DFT results

DFT (r2SCAN) run on LaBiRuAlO6 (space group R3) finished: density ρ = 8.121 g/cm³, mean NN distance = 2.018 Å, cell parameter a = 5.589 Å, c = 12.97 Å, average distance from La to its 9 nearest neighbors = 2.630 Å, average distance from Bi to its 9 nearest neighbors = 2.615 Å
DFT (r2SCAN) run on Ni3Y2P4 (space group P-4m2, #115) finished: density ρ = 5.834 g/cm³, mean NN distance = 2.391 Å, cell parameter a = 3.852 Å, c = 9.167 Å, average Y-site bond length (15 nearest neighbors) = 3.006 Å
r2SCAN+D3(BJ) run on GaSe (space group P6_3/mmc, #194) finished: density ρ = 5.099 g/cm³, mean NN distance = 2.643 Å, cell parameter a = 4.577 Å, c = 5.337 Å, minimum nearest-neighbour distance for Ga = 2.643 Å; vs experimental value: GaSe (hexagonal, P63/mmc): density 5.03 g/cm³
DFT (r2SCAN) run on LaCuPdAu (space group Pmmm) finished: density ρ = 10.53 g/cm³, mean NN distance = 2.906 Å, cell parameter a = 3.923 Å, b lattice parameter = 4.289 Å, c = 4.741 Å, average Cu-site bond length (12 nearest neighbors) = 3.060 Å